According to ωB97M-V//ωB97X-D3(BJ), the gas-phase protolysis NiCp(NO) + HI → NiI(NO) + CpH (remark: spin-contaminated) has an Eckart tunnelling factor κ at 100 °C for the highest TS of 1.3, an Eckart tunnelling factor κ at 200 °C for the highest TS of 1.2, an Eckart tunnelling factor κ at 300 °C for the highest TS of 1.1 and an Eckart tunnelling factor κ at 400 °C for the highest TS of 1.1.
According to PBEsol on r2SCAN geometries, palladium diffusion by exchange with a vacancy in WSi$_2$ in I4/mmm, No. 139 (on Si's site, paired with a vacancy of Si) (remark: the same calculation in r2SCAN missed its lab check; may not be converged with the cell's size) has a Q at fixed vacancy concentration of 0.79 eV.
At the DFT-HSE06 level, an aluminum–fluorine defect pair (AlSi–FO) in HfSiO$_4$ in I4$_1$/amd, No. 141 (charge +1, spin 1/2, about C1 symmetry, nucleus: O with 1 Si at 1.63 Å and 2 Hf at 2.11 to 2.31 Å, 2.76 Å from the atom with the most spin) shows a ¹⁷O principal hyperfine coupling constant (smallest in magnitude) of 1.33 MHz, a ¹⁷O principal hyperfine coupling constant (middle by magnitude) of 1.45 MHz, a ¹⁷O principal hyperfine coupling constant (largest in magnitude) of -17.8 MHz and a core contribution to the ¹⁷O Fermi contact term of 5.12 MHz.
At the RPBE//r2SCAN+rVV10 level, the reaction O-GaEt2* + NH2 → O-GaEt(CH2CH2)* + NH3 (hydrogen abstraction by a radical; following O-H* + GaEt3 → O-GaEt2* + C2H6; the grafted Ga is bonded to one O and one OH of the surface) on α-cristobalite SiO$_2$(101) surface with 4.9 single silanol groups/nm² (1.63 nm² cell) (remark: not checked against measurements; no other adsorption site was searched) shows a reactant adsorption energy (negative if bound) of -0.23 eV.
According to binary-encounter-Bethe (BEB) theory on G0W0 levels//ωB97X-D3(BJ), gaseous ZrCpBr (name: bromo(cyclopentadienyl)zirconium) (remark: not checked against measurements) has a total ionization cross section at an incident electron energy of 8 eV of 0.550 Å², a total ionization cross section at an incident electron energy of 10 eV of 1.41 Å², a total ionization cross section at an incident electron energy of 12 eV of 3.38 Å², a total ionization cross section at an incident electron energy of 15 eV of 6.51 Å², a total ionization cross section at an incident electron energy of 20 eV of 11.3 Å² and a total ionization cross section at an incident electron energy of 30 eV of 17.5 Å².
At the DFT-HSE06 level, Cl interstitial in amorphous In-Ga-Zn-O (In:Ga:Zn = 2:1:2) (at a site where it rests at charge -1 as a chloride ion, with Cl bonded to Zn at 2.36 Å, In at 2.58 Å, In at 2.83 Å, Fermi level at the conduction band minimum, against ½Cl2) (remark: a learned potential made the glass; not checked against measurements; one site in one model; includes a lasting rearrangement of the glass) shows an E^f (q = -1) of -1.40 eV.
According to HISS, a near-interfacial V_O center in the SiO$_2$ (amorphous)/β-Ga$_2$O$_3$(010) stack (4.3 Å into the amorphous SiO2 from interface 1, at a site bonded to 2 Si, Fermi level at the VBM of β-Ga2O3, against O2 molecules) (remark: one site in one model; not checked against measurements) has a defect formation energy E$_f$ for q = +1 of 3.51 eV and a defect formation energy E$_f$ for q = 0 of 5.44 eV.
According to rev-vdW-DF2, CH$_3$OH(ads) → CH$_3$(ads) + OH(ads) on EtCp-precovered Rh(211) (1.7 (EtCp) per nm²) (1.78 nm² cell) (remark: a lower path, on which other bonds change too, may exist) has a C-O bond length in the transition state (breaking bond) of 2.08 Å, an imaginary frequency of the transition state (magnitude, rigid slab) of 539 cm⁻¹, a q$_{Bader}$(ads) at the TS of -0.24 e and a zero-point energy correction to the forward activation energy of -0.12 eV.